Relaxed structures from a DFT study of one HCl molecule on free-standing monolayer h-BN with a 16-atom hole (four rings, fused as in pyrene) whose 10 rim atoms each carry one H; the relaxed defect's two sides differ

They can include metastable forms, forms that only their symmetry keeps from distorting, and reference structures, such as a clean host or a free molecule. Many lattices were held, and may come from another functional. Learned potentials proposed many of the starting structures, and made any amorphous part.

A sheet (56 B, 1 Cl, 11 H and 56 N atoms), relaxed in r2SCAN+rVV10:
124
Lattice="19.9864 0 0 -9.9932 17.3087 0 0 0 14" pbc="T T F"
H 0.628 3.004 5.371
H 2.138 1.875 5.486
H 18.105 2.997 5.499
N -1.879 4.005 5.527
N 0.617 3.999 5.544
N 4.383 1.793 5.647
B 3.147 2.51 5.571
N 3.128 3.941 5.596
B -0.638 4.693 5.559
B 1.879 4.677 5.592
H -6.666 17.11 5.623
B 4.383 0.359 5.682
B 5.635 2.516 5.722
N 5.624 3.954 5.734
B 4.376 4.673 5.695
B 16.856 4.672 5.666
N -3.132 6.116 5.717
N -0.63 6.13 5.658
N 1.874 6.115 5.684
B -1.882 6.841 5.717
B 0.621 6.841 5.709
B 6.867 0.345 5.811
N 6.873 1.788 5.785
H 16.619 1.92 5.844
B 8.122 2.507 5.831
N 8.118 3.949 5.834
N 15.604 3.943 5.765
B 6.872 4.674 5.805
B 14.356 4.671 5.82
N 4.371 6.112 5.76
N 6.868 6.113 5.848
N 14.359 6.111 5.82
B 3.122 6.836 5.761
B 5.619 6.834 5.841
B 15.608 6.835 5.794
N -4.379 8.276 5.841
N -1.881 8.281 5.786
N 0.621 8.279 5.791
N 3.12 8.275 5.842
B -3.13 8.999 5.837
B -0.63 8.999 5.817
N -4.385 16.94 5.784
B 9.364 0.341 5.896
N 9.366 1.785 5.876
N 11.862 1.784 5.941
B 10.615 2.505 5.9
B 13.108 2.506 5.927
B 15.583 2.519 5.859
N 10.614 3.947 5.885
N 13.111 3.947 5.874
B 9.367 4.669 5.871
B 11.862 4.669 5.881
N 9.365 6.11 5.896
N 11.862 6.11 5.886
B 8.116 6.832 5.903
B 10.614 6.83 5.915
B 13.111 6.831 5.873
N 5.617 8.274 5.915
N 13.111 8.272 5.911
B 1.869 8.998 5.851
B 4.367 8.997 5.918
B 14.359 8.996 5.899
N -5.629 10.437 5.942
N -3.13 10.439 5.883
N -0.631 10.44 5.875
N 1.868 10.437 5.92
B -4.378 11.159 5.924
B -1.881 11.161 5.891
B 0.618 11.16 5.918
N -4.379 12.598 5.938
N -1.881 12.602 5.913
B -3.131 13.324 5.912
B -0.632 13.323 5.933
N -5.583 14.741 5.918
N -3.126 14.768 5.884
N -0.632 14.766 5.932
H -6.456 15.244 5.922
B -4.379 15.487 5.859
B -1.879 15.487 5.892
N -1.88 16.932 5.868
N 0.618 16.929 5.949
B 11.861 0.34 5.977
N 14.363 1.79 5.968
N 8.114 8.272 5.965
N 10.613 8.27 5.962
B 6.865 8.995 5.983
B 9.363 8.988 6.002
B 11.863 8.988 5.967
N 4.367 10.436 5.995
N 11.862 10.429 6.024
B 3.116 11.158 5.987
B 13.109 11.155 6.002
N -6.888 12.602 6.037
N 0.617 12.601 5.955
N 3.113 12.597 6.041
B -5.627 13.324 5.968
B 1.865 13.321 6.007
N 1.862 14.763 6.02
B 0.617 15.486 5.967
N 3.113 16.929 6.046
B 14.361 0.339 6.08
N 6.866 10.435 6.064
N 9.362 10.428 6.076
B 10.613 11.137 6.089
B 5.615 11.158 6.071
B 8.115 11.153 6.119
N 5.614 12.596 6.147
B 4.361 13.318 6.117
B 11.855 13.299 6.135
N 4.35 14.756 6.148
B 3.111 15.484 6.075
N 8.125 12.598 6.21
N 10.614 12.582 6.164
B 6.863 13.323 6.229
B 9.373 13.295 6.235
H -8.176 14.492 6.194
B 5.599 15.478 6.234
N 5.569 16.902 6.22
H 16.433 0.098 6.264
H 9.423 14.487 6.308
N 6.815 14.74 6.308
H 7.689 15.239 6.363
H 0.615 3.454 7.444
Cl 0.623 2.912 8.629

A sheet (56 B, 1 Cl, 11 H and 56 N atoms), relaxed in r2SCAN+rVV10:
124
Lattice="19.9864 0 0 -9.9932 17.3087 0 0 0 14" pbc="T T F"
H -8.171 14.513 6.517
H 9.428 14.511 6.506
N -6.878 12.621 6.637
N 8.136 12.623 6.643
N 10.622 12.604 6.596
B 9.38 13.318 6.577
B 11.863 13.318 6.578
N 11.871 10.45 6.703
N -5.62 10.458 6.743
N 6.876 10.458 6.742
N 9.371 10.451 6.701
B -4.368 11.179 6.745
B 5.624 11.182 6.746
B 8.124 11.177 6.694
B 10.621 11.158 6.667
B 13.118 11.175 6.693
N -4.368 12.618 6.708
N 5.626 12.621 6.714
B -5.616 13.342 6.666
B -3.121 13.345 6.735
B 4.373 13.342 6.741
B 6.875 13.35 6.677
N -5.572 14.76 6.669
N -3.117 14.789 6.743
N 4.363 14.78 6.747
N 6.833 14.769 6.685
H -6.444 15.261 6.653
H 7.705 15.276 6.681
B -4.368 15.507 6.729
B 5.614 15.503 6.731
H 16.453 0.117 6.757
B 4.389 0.382 6.82
B 6.875 0.367 6.808
B 9.372 0.364 6.818
B 11.87 0.362 6.833
B 14.371 0.361 6.834
N 6.879 1.809 6.847
N 9.373 1.807 6.844
N 9.372 6.132 6.844
B 8.123 6.853 6.835
B 10.621 6.851 6.83
N 5.625 8.296 6.833
N 8.122 8.294 6.794
N 10.621 8.292 6.783
N 13.119 8.293 6.811
B 4.375 9.018 6.832
B 6.873 9.017 6.789
B 9.371 9.01 6.759
B 11.872 9.009 6.765
B 14.369 9.016 6.804
N -3.121 10.46 6.792
N -0.622 10.462 6.821
N 1.877 10.461 6.818
N 4.376 10.459 6.788
B -1.871 11.182 6.79
B 0.627 11.182 6.805
B 3.125 11.181 6.788
N -1.872 12.624 6.761
N 0.626 12.624 6.778
N 3.124 12.621 6.764
B -0.622 13.345 6.77
B 1.875 13.344 6.772
N -0.623 14.788 6.774
N 1.872 14.786 6.777
B -1.87 15.509 6.772
B 0.626 15.508 6.788
B 3.122 15.507 6.78
N 5.585 16.925 6.767
N -4.378 16.961 6.78
N -1.872 16.953 6.796
N 0.626 16.951 6.811
N 3.123 16.952 6.817
H -6.665 17.133 6.81
N 4.386 1.812 6.876
N 11.868 1.807 6.863
N 14.367 1.812 6.911
H 2.137 1.895 6.932
B 3.149 2.532 6.932
B 5.641 2.537 6.876
B 8.129 2.529 6.854
B 10.622 2.527 6.861
B 13.113 2.529 6.898
N 5.629 3.973 6.899
N 8.124 3.971 6.867
N 10.621 3.97 6.87
N 13.116 3.971 6.917
B 4.378 4.691 6.932
B 6.878 4.695 6.878
B 9.373 4.691 6.862
B 11.868 4.691 6.884
N 4.377 6.132 6.915
N 6.875 6.134 6.865
N 11.869 6.132 6.863
N 14.366 6.135 6.92
B 3.125 6.855 6.923
B 5.624 6.855 6.871
B 13.119 6.853 6.865
B 15.618 6.856 6.926
N -4.37 8.298 6.861
N -1.872 8.303 6.904
N 0.629 8.302 6.908
N 3.127 8.297 6.876
B -3.12 9.02 6.852
B -0.621 9.021 6.878
B 1.877 9.02 6.867
H -9.563 17.299 6.889
B 15.587 2.544 7.002
N 3.13 3.958 6.976
N 15.609 3.969 7.021
B 1.872 4.689 7.033
B 14.363 4.695 6.953
N -3.123 6.139 6.994
N 1.88 6.135 6.979
N -0.621 6.153 7.026
B -1.872 6.862 6.978
B 0.629 6.861 6.974
H 16.62 1.944 7.064
N -1.868 4.025 7.146
N 0.624 4.021 7.134
B -0.622 4.71 7.109
B 16.869 4.694 7.059
H 0.616 3.014 7.186
H 18.125 3.018 7.184
Cl 19.343 0.336 7.494

A sheet (56 B, 10 H and 56 N atoms), relaxed in r2SCAN+rVV10:
122
Lattice="19.9864 0 0 -9.9932 17.3087 0 0 0 14" pbc="T T F"
H 9.43 14.507 6.645
H 7.7 15.257 6.614
H 16.442 0.115 6.685
N 8.133 12.617 6.735
B 6.871 13.341 6.721
B 9.38 13.314 6.709
H -8.17 14.511 6.739
N 6.825 14.759 6.655
B 5.608 15.495 6.71
N 5.577 16.919 6.715
B 14.367 0.357 6.826
N 9.37 10.446 6.846
B 8.122 11.171 6.812
B 10.62 11.155 6.833
N 5.622 12.614 6.789
N 10.621 12.601 6.768
B 4.369 13.336 6.811
B 11.862 13.318 6.792
N 4.358 14.774 6.779
B 3.119 15.502 6.838
B 11.868 0.358 6.92
N 11.868 1.803 6.949
N 14.368 1.808 6.913
N 8.121 8.289 6.942
N 10.62 8.288 6.938
B 6.872 9.012 6.93
B 9.37 9.006 6.908
B 11.87 9.006 6.934
N 11.87 10.447 6.888
N 4.374 10.454 6.921
N 6.874 10.453 6.861
B 3.123 11.175 6.927
B 5.622 11.176 6.855
B 13.116 11.173 6.907
N -6.881 12.62 6.878
N 3.121 12.615 6.877
B -5.619 13.341 6.938
B 1.873 13.339 6.905
N 1.87 14.782 6.889
B 0.624 15.504 6.937
N 0.625 16.947 6.95
N 3.12 16.947 6.857
B 9.371 0.36 6.997
N 9.373 1.803 7.012
H 16.626 1.941 6.985
B 10.621 2.523 6.989
B 13.114 2.525 6.955
B 15.589 2.539 6.993
N 8.125 3.967 7.049
N 10.621 3.966 7.001
N 13.117 3.966 6.999
B 9.373 4.687 7.016
B 11.868 4.687 6.999
B 14.363 4.69 7.043
N 6.875 6.13 7.041
N 9.371 6.128 6.995
N 11.869 6.128 6.996
N 14.366 6.13 7.047
B 8.122 6.849 6.993
B 10.62 6.847 6.976
B 13.119 6.849 7.007
B 5.624 6.851 7.049
N -4.371 8.294 7.039
N 5.624 8.292 6.989
N 13.118 8.29 6.979
B -3.121 9.016 7.048
B 1.876 9.016 7.049
B 4.374 9.013 6.988
B 14.367 9.013 6.991
N -5.622 10.455 6.958
N -3.122 10.457 7.01
N -0.623 10.458 7.023
N 1.875 10.456 6.988
B -4.37 11.177 6.975
B -1.873 11.179 7.007
B 0.626 11.178 6.988
N -4.371 12.616 6.964
N -1.873 12.621 6.989
N 0.624 12.619 6.952
B -3.123 13.342 6.988
B -0.624 13.341 6.971
N -5.575 14.758 6.982
N -3.118 14.786 7.011
N -0.624 14.784 6.971
H -6.447 15.261 6.981
B -4.37 15.504 7.032
B -1.871 15.505 7.005
N -1.872 16.949 7.024
B 6.875 0.363 7.072
N 6.88 1.805 7.093
B 5.642 2.533 7.142
B 8.129 2.525 7.053
N 5.63 3.97 7.131
N 15.611 3.962 7.082
B 6.878 4.691 7.074
N -3.124 6.134 7.137
N 4.377 6.129 7.116
B 3.125 6.852 7.122
B 15.617 6.852 7.073
N -1.873 8.299 7.094
N 0.628 8.298 7.102
N 3.126 8.293 7.055
B -0.623 9.017 7.074
N -4.377 16.957 7.093
B 4.39 0.376 7.174
N 4.39 1.809 7.2
N 3.132 3.956 7.241
B 4.379 4.688 7.164
B 16.867 4.689 7.174
N -0.623 6.148 7.211
N 1.88 6.133 7.192
B -1.873 6.858 7.151
B 0.628 6.857 7.172
H -6.66 17.128 7.221
H 2.144 1.888 7.319
B 3.152 2.528 7.26
H 18.113 3.013 7.327
N -1.871 4.02 7.296
N 0.623 4.02 7.34
B -0.623 4.705 7.289
B 1.874 4.688 7.263
H 0.629 3.013 7.386
